DFT results

At the B3LYP-D4/C-PCM with 12 explicit outer waters level, C2H5NO2 in water (singlet, protonated at O on N and amide N; ligand, in any protonation state: acetohydroxamate) shows a mean H-bond count with outer waters (solute as donor) of 2 and a mean number of H-bonds accepted by the solute from the outer waters of 3.

At the optB88-vdW//PBE0-D3(BJ) level, the gas-phase reaction CH3CHNH → CH3CN + H2 (remark: the same calculation in ωB97M-V missed its lab check on main-group barriers) shows an activation enthalpy ΔH‡ at 298 K, one step of 358.6 kJ/mol.

According to RPBE, a single molybdenum adatom on molybdenum (110) with tantalum on a quarter of the top-layer lattice sites (remark: the same calculation in r2SCAN+rVV10 missed its lab check on metal adatoms; the added element's arrangement is assumed) has an adsorption energy relative to the free atom (negative = bound) of -4.715 eV.

According to transition-state theory on rev-vdW-DF2//r²SCAN+rVV10, the reaction HfCpCl3 → C5H4Cl3Hf* + H* (by C-H scission; HfCpCl3 = trichloro(cyclopentadienyl)hafnium) at a full inhibitor layer of butanethiol (bound by BuSH → C4H9* + S* + ½ H2; 2.7 per nm²) on bare W(110) surface (1.48 nm² periodic slab, gas held at 10 Pa) (remark: not checked against measurements; assumes that the H is carried off; the inhibitors move aside, over an unknown barrier; with estimated vibrations) has a log10 of the net rate per site in s⁻¹ at 150 °C, ignoring competing reactions of -8.8, a log10 of the net rate per site in s⁻¹ at 250 °C, ignoring competing reactions of -7.4 and a log10 of the net rate per site in s⁻¹ at 350 °C, ignoring competing reactions of -6.5.

According to GGA-PBEsol, single-layer SnSe with the SnS-type structure (relaxed from a polar initial structure) (remark: not checked against measurements; it has no polar well) has a valence-band maximum (VBM) vs. vacuum above the slab of -4.160 eV and a conduction band edge Ec relative to the vacuum level on the upper side of -3.517 eV.

At the HSE06 on r²SCAN+rVV10 geometries level, polar orthorhombic (Pca21) ZrO2 with In on 12.5% of the cation sites and Nb on 12.5% of the cation sites (stress-free, one quasi-random Zr24In4Nb4O64 cell, lowest unconstrained path found for polarization reversal in 32 formula units) (remark: not checked against measurements) shows a switching barrier Eb of 19.2 meV per formula unit.

At the LDA level, polar orthorhombic Hf0.5Zr0.5O2 (space group 29) with a cation-site Ti fraction of 6.25% ((001) film, -1% biaxial strain, Hf15Zr15Ti2O64 SQS cell, single domain, axis 1 = long axis, axis 3 ∥ P (fluorite reference)) (remark: not checked against measurements) shows a d33,f (clamped film, out-of-plane) of -3.32 pm/V.

At the r²SCAN level, an O vacancy near the interface of amorphous Al2O3 on amorphous InGaZn4O7 (0.2 Å into the amorphous InGaZn4O7 from interface 2, total charge +1, reaction: H in the O vacancy → the vacancy + H on a nearby anion) (remark: one path at one site in one model; may include a change elsewhere in the stack; the end differs between HSE06 and r2SCAN; not checked against measurements) shows a reverse barrier of 1.41 eV and a reaction energy ΔEr (EFS − EIS) of 0.04 eV.

According to RPBE//rev-vdW-DF2, the bond scission of adsorbed SiCl2(CH3)2 that gives SiCl(CH3)2* and Cl* on copper (111) (remark: not checked against measurements) has a ΔE of reaction with adsorbates at infinite separation of 0.26 eV.

According to HSE06 on r²SCAN geometries, slip by 1/3[1-100] on (0001) in hexagonal AlN in P63mc, No. 186 (glide set, εxx = εyy = −2% with z along the slip-plane normal) (remark: not checked against measurements) has a γ_usf with in-plane atomic positions held fixed and relaxation along the plane normal of 2730 mJ/m² and a generalized stacking fault energy (GSFE) at the end of the slip path, relaxed only normal to the fault plane of 171 mJ/m².

According to PBE0-D3(BJ)//ωB97X-D3(BJ), the gas-phase reaction CH3CH2OH + SiCl(OSiH3)3 → HCl + Si(OSiH3)3(OCH2CH3) (second reactant: a molecular model of a chloride; surface modeled: silica) (remark: not checked against measurements) has an enthalpy barrier at 298 K with respect to the free reactants on the singlet potential energy surface of 42.0 kJ/mol.

At the RPBE//rev-vdW-DF2 level, N(CH3)2-covered Ni-terminated δ-Ni2Si(100), indexed with b < a < c (supercell area of 1.05 nm²) (remark: not checked against measurements; a forced packing, past saturation) shows a mean formation energy per adsorbate at 6.7 per nm², referenced to CH4(g), NH3(g) and H2(g) of 3.69 eV.

At the ωB97M-V//ωB97X-D3(BJ) level, gaseous NiOF (name: fluorooxonickel) shows a Ni 3d contribution to the orbital occupied by the extra electron at the optimized anion geometry of 63 %, a Ni 4s contribution to the orbital occupied by the extra electron at the optimized anion geometry of 27 %, an O 2p contribution to the orbital occupied by the extra electron at the optimized anion geometry of 8 % and a r.m.s. radius of the attached electron's orbital in the geometry-optimised anion of 1.1 angstrom.

According to transition-state theory on HSE06-D3(BJ)//r²SCAN+rVV10, the reaction Si-H* + RuCpEt(CO)2 → Si-RuEt(CO)2* + CpH (RuCpEt(CO)2 = dicarbonyl(cyclopentadienyl)(ethyl)ruthenium) on silicon (100) surface, 2×1 dimer reconstruction, with one hydrogen atom on each dimer atom (1.18 nm² periodic slab, gas held at 10 Pa) (remark: r2SCAN+rVV10 missed its lab check on sticking probabilities) has a log10 of the net rate per site in s⁻¹ at 150 °C, ignoring competing reactions of -15.2, a log10 of the net rate per site in s⁻¹ at 250 °C, ignoring competing reactions of -12.4, a log10 of the net rate per site in s⁻¹ at 350 °C, ignoring competing reactions of -10.4 and a log10 of the net rate per site in s⁻¹ at 450 °C, ignoring competing reactions of -9.0.

At the r²SCAN on r²SCAN+rVV10 geometries level, an N atom (bonded to 2 C and Ti) of intact adsorbed Ti(NMe2)4 on pristine Ir(111) (adsorbate coverage of 0.98 per nm²) (remark: the hole is probably overscreened in this small cell; a charge-transfer final state, so the main line may lie higher) shows a final-state Bader charge of N, including the core-hole charge of -1.17 e and a screening electrons gained by the adsorbate with the core hole (Bader count, which overstates charge transfer) of 0.75.

At the HSE level, a tungsten-for-tantalum substitution in ferroelectric LiTaO3 in R3c, No. 161 (remark: this charge state isn't settled) shows a r_min(W–O), charge state q = +1 of 1.82 angstrom, a distance of the W atom from the lattice site, charge +1 of 0.01 angstrom, a r_min(W–O), charge state q = 0 of 1.83 angstrom, a distance of the W atom from the lattice site, charge 0 of 0.04 angstrom, a r_min(W–O), charge state q = -1 of 1.96 angstrom and a distance of the W atom from the lattice site, charge -1 of 0.07 angstrom.

At the B2GP-PLYP-D3(BJ)//ωB97X-D3(BJ) level, gaseous S(OH)2 (name: dihydroxosulfur) (remark: not checked against measurements) shows a vertical ionization energy of 9.28 eV and an adiabatic ionization energy of 8.75 eV.

At the LAK on r²SCAN geometries level, an O atom (bonded to 1 In, 1 Ga and 1 Zn; 3.68 Å from the defect) at interstitial H (charge -1; as a hydroxyl; nearest metals Ga at 2.6 Å, In at 2.7 Å, In at 2.8 Å, In at 2.9 Å and Zn at 2.9 Å) in amorphous In-Ga-Zn oxide (In:Ga:Zn = 1:4:1) (remark: such values missed their lab check; a learned potential made the glass; metals trap two of the electrons, and in HSE06 such forms are almost never as stable as charge +1; includes a lasting rearrangement of the glass) shows a ¹⁷O quadrupole coupling constant (C_Q) of 5.01 MHz.

According to r²SCAN+rVV10, the reaction Si-H + CH3OH → Si-OCH3 + H2 of one molecule with one Si-H bond in hydrogenated amorphous SiCN with 39 atomic percent hydrogen (simulated as Si36N22C28H54) (single site chosen for low TS energy, bond length: 1.49 Å, attacked Si coordination: 1 H + 2 N + 1 C, leaving H coordination: 1 Si) (remark: the glass is a bond-switching model) has a theoretical band gap Eg at Γ of the pristine host (no molecule present) of 3.94 eV, a theoretical band gap Eg of the simulation cell (Γ point, pre-reactive complex) of 3.99 eV, a theoretical zone-center band gap of the transition-state supercell of 3.35 eV and a theoretical Γ–Γ gap of the periodic cell in the product configuration of 4.01 eV.

According to rev-vdW-DF2//r²SCAN+rVV10, the reaction N(g) → N(surface) on N/Al(110) with 17.8 N atoms nm⁻² adsorbed on the originally clean surface (0.90 nm² supercell) (remark: r2SCAN+rVV10 missed its lab check; a rebuilt layer, which a real surface needn't reach) has a mean energy change of the reaction on going from zero to this coverage of -7.43 eV.

At the PBE0-D3(BJ) level, the gas-phase reaction Pb(NEtMe)4 → Pb(NHMe)(NEtMe)3 + C2H4 (remark: not checked against measurements) shows a ΔH‡_298K for a single step of 228.4 kJ/mol and a one-step entropy change on activation at 298 K and 1 bar of 2 J/(mol K).

At the r²SCAN level, a selenium-for-oxygen substitution in alpha-Al2O3 in R-3c, No. 167 (spin state with total moment 0 μB for defect charge +4 and 1 μB for defect charge +3) (remark: it has rearranged away from the named sites; one charge is never the lowest (negative U); an unsure charge correction; such energies were too low in their lab check) shows an Eem for electron capture at q = +4 (vertical, if radiative) of 2.86 eV, a vertical photoionisation energy for electron release from charge state +3 of 6.83 eV, a vertical photoluminescence energy for hole capture at charge +3 of 0.32 eV and a vertical photoionisation energy for hole release from charge state +4 of 4.29 eV.

At the rev-vdW-DF2//r²SCAN+rVV10 level, tetraisopropoxohafnium adsorbed on a-SiO2 with a surface OH coverage of 4.1 per nm² (surface cell area 1.45 nm²) (remark: not checked against measurements; one patch of a glass that a learned potential made; the slab has a lower form) shows an adsorption energy of the intact molecule, negative when bound of -1.48 eV.

At the CCSD(T)//ωB97X-D3(BJ) level, the gas-phase dissociation n-Si4H10 → Si2H5 + Si2H5 (parent molecule: tetrasilane) (remark: not checked against measurements) shows a BDE(0 K) of 3.15 eV.